First-principles data

hexagonal dilithium carbonate (P6₃/m) | revPBE+D3 | effective mass of electrons: 1.47 m_0
rhombohedral GaScO₃ (R32), same cell size and shape as GaAlO₃ | r2SCAN | effective mass of electrons: 1.18 m_0
tetragonal NbNO (I4₁md), under an applied pressure of 16 GPa | PBE | effective mass of electrons: 0.31 m_0
LaLuAl2O6 (P4/mmm), at 1.5 GPa | PBE | effective mass of electrons: 0.54 m_0
CdCl2-type nickel dichloride, (0001) plane strained biaxially by -2% | LDA (remark: doubtful) | effective mass of electrons: 1.41 m_0
rhombohedral nickel monoxide (R-3m), +3% biaxial (11-20) strain at constant perpendicular cell length | PBEsol (remark: doubtful) | effective mass of electrons: 0.93 m_0
cubic Li₇AgO₄ (P-43m), same cell size and shape as NaLi₇O₄ | PBEsol | effective mass of electrons: 0.55 m_0
Pb2NiWO6 (Fm-3m) | r2SCAN | effective mass of electrons: 2.19 m_0
orthorhombic ordered Ge₀.₅Si₀.₅O₂ (Fmmm), under an applied pressure of 12 GPa | PBE | effective mass of electrons: 0.58 m_0
Si2GeO6 (C2), +3% biaxial strain in the (001) plane | PBE | effective mass of electrons: 0.55 m_0
monoclinic ordered Cd₀.₅Hg₀.₅ClBr (P2₁/m), uniaxially strained by +0.8% along [010] | vdW-DF2 | effective mass of electrons: 0.33 m_0
GaPSe4 (I-4) | revPBE+D3(BJ) (remark: doubtful: it relaxed to a cell whose proportions differ from the given one's by over 8%) | effective mass of electrons: 0.61 m_0
monoclinic ordered In₀.₅Ga₀.₅AlSe₃ (Cm), (001) plane strained biaxially by +1.2% | LDA | effective mass of electrons: 0.20 m_0
trigonal ordered AlTe₀.₂₅Se₀.₅S₀.₂₅ (P3m1) | PBE+D3(BJ) | effective mass of electrons: 0.64 m_0
monoclinic ordered ScAl₀.₅Ga₀.₅O₃ (Cm), (010) plane strained biaxially by -2.4% | PBE | effective mass of electrons: 0.54 m_0
MgGeO3 (C2/m), +3% biaxial strain in the (001) plane | PBE | effective mass of electrons: 0.30 m_0
trigonal ordered In₀.₂₅Al₀.₇₅N (P3m1) | PBE+D4 | effective mass of electrons: 0.26 m_0
PbVO3 (P4mm), +2.25% biaxial strain in the (001) plane, other dimensions held | PBEsol (remark: doubtful) | effective mass of electrons: 4.73 m_0
orthorhombic manganese silicon nitride (Pna2₁), (010) plane strained biaxially by +0.5% | PBEsol | effective mass of electrons: 3.37 m_0
HfSi3C4 (P3m1), at 20 GPa | PBE (remark: doubtful) | effective mass of electrons: 0.77 m_0
trigonal CsTlTiH₆ (P3m1) | PBEsol (remark: doubtful) | effective mass of electrons: 1.55 m_0
tetragonal Pb₃Sn₂Se₂Te₃ (I4mm), uniaxially strained by -1.5% along [110] | PBE (remark: doubtful: the gap is so narrow that the bands may be inverted) | effective mass of electrons: 0.20 m_0
tetragonal ordered Sr₀.₅Ca₀.₅HfO₃ (I-42m), -3.6% biaxial (001) strain at constant perpendicular cell length | r2SCAN | effective mass of electrons: 0.96 m_0
tetragonal ordered Cs₀.₅Li₀.₅PbCl₃ (P4/mmm) | PBE | effective mass of electrons: 0.31 m_0
Cd6Se5Te (Cm), +0.8% biaxial strain in the (100) plane | LDA (remark: doubtful: the gap is so narrow that the bands may be inverted) | effective mass of electrons: 0.04 m_0
rhombohedral ScGaMgO₄ (R3m) | PBE | effective mass of electrons: 0.41 m_0
tetragonal Ca₃BN₃ (P4/mmm), uniaxial strain ∥ [100]: +2.25%, transverse dimensions constant | LDA | effective mass of electrons: 0.36 m_0
SnPt2S2Te3Se, sheet, +2.4% uniaxial strain along a shortest lattice vector, other dimensions held | r2SCAN+rVV10 (remark: doubtful) | effective mass of electrons: 4.22 m_0
Ti2Pt2GeSi (R3m), +1% biaxial strain in the (11-20) plane | GLLB-SC (remark: doubtful: the pseudopotential, basis or grid may have caused an error) | effective mass of electrons: 0.55 m_0
cubic barium titanium oxide (Pm-3m), (001) plane strained biaxially by -0.75% | PBEsol | effective mass of electrons: 0.56 m_0; vs expt.: unstrained BaTiO3 (phase not stated): electron mass 10 m_e (smallest effective mass, slightly oxygen-deficient)
trigonal ordered Mg₀.₅Zn₁.₅PbSe₃ (P31m) | r2SCAN (remark: doubtful) | effective mass of electrons: 0.29 m_0
cubic dimagnesium germanide, under an applied pressure of 2 GPa | PBE | effective mass of electrons: 0.22 m_0; vs expt.: Mg2Ge (CaF2 type, Fm-3m) at ambient pressure: electron mass 0.18 m_e (lowest conduction subband at X)